DFT results

| formula | system | method | surface-normal KE of TiF at 120.88 fs [eV] |
|---|---|---|---|
| initially clean TiN(100) with 5.6 F atoms added per nm² | recoil ejection of TiF from the surface, kick along the outward normal to the group TiF as a whole, which has 5 Ti-N bonds to the surface and whose Ti lies 1.79 Å below the highest atom, 0.71 nm² cell at 0 K, one trajectory after a recoil of 8.993 eV | r²SCAN molecular dynamics | 1.15 |